compound	case	functional	remark	⁷¹Ga C_Q [MHz]
a-Ga-Zn-O (cation ratio Ga:Zn = 2:1)	Ga atom (bonded to 4 O; 2.49 Å from the defect) at interstitial H (charge +1; as a hydroxyl; nearest metals Ga at 2.3 Å, Ga at 2.5 Å, Ga at 2.5 Å, Ga at 2.7 Å and Zn at 2.8 Å)	HSE06 on r2SCAN geometries	such values missed their lab check; a learned potential made the glass; includes a lasting rearrangement of the glass	6.8